DFT results

GGA-PBEsol predicts that Co4Ir2Ni3 intermetallic (space group C2/m) has a mixing energy relative to Ir2Ni and Co2Ni in the P-3m1 structure of 27.98 meV/atom, a Poisson's ratio (Voigt–Reuss–Hill average) of 0.241, a polycrystalline longitudinal sound velocity of 5.347 km/s, a polycrystalline transverse sound velocity of 3.121 km/s and a θ_D from elastic constants of 460.1 K.